In1 N1 Ti2 [P6_3/mmc] by r2SCAN+rVV10 -> volume 14.2 Å³/atom
Ac1 Ga1 Ge3 Rh6 [I4mm] by DFT-r2SCAN -> volume 17.4 Å³/atom